DFT results

Calculations on HfTaNb2N4 [P3m1] (P3m1 order with 20% unlike pairs) with PBEsol (remark: doubtful: it includes the strain energy of another functional's geometry) yield an energy difference ΔE with respect to the P-6m2 arrangement having 40% dissimilar-atom pairs of -4.840 meV atom⁻¹.